Calculated properties

| Compound | Case | Method | Remark | ¹⁷O Fermi contact term [MHz] | ¹⁷O hyperfine principal value (smallest in magnitude) [MHz] | Principal ¹⁷O HFCC (middle in magnitude) [MHz] | Principal ¹⁷O hyperfine coupling constant of largest magnitude [MHz] |
|---|---|---|---|---|---|---|---|
| amorphous Ga-Zn-O with Ga:Zn = 1:5 | O atom (neighbours Ga at 1.85 Å (which has 4 O), Zn at 1.96 Å (3 O), Zn at 2.09 Å (5 O), Zn at 2.13 Å (4 O); 3.35 Å from the defect) at an O vacancy (charge +1; the missing O was bonded to 4 Zn; nearest metals Zn at 1.8 Å, Zn at 1.9 Å, Zn at 2.0 Å, Zn at 2.4 Å and Zn at 3.1 Å) | LAK on r2SCAN geometries | not checked against measurements; a learned potential made the glass; this form is never the stable one in HSE06 | -44.3 | -35.5 | -35.6 | -61.9 |
| amorphous In-Ga-Zn oxide (In:Ga:Zn = 2:1:3) | O atom (neighbours Ga at 1.80 Å (which has 3 O), Zn at 1.97 Å (4 O), In at 2.12 Å (6 O); 2.76 Å from the defect) at an O vacancy holding one H (charge 0; as H on metal; the missing O was bonded to 2 In, 1 Ga and 1 Zn; nearest metals Zn at 2.1 Å, In at 2.2 Å, In at 2.2 Å, Ga at 2.2 Å and Zn at 3.4 Å) | r²SCAN | not checked against measurements; a learned potential made the glass; this form is never the stable one in HSE06 | -11.5 | -2.5 | -2.8 | -29.2 |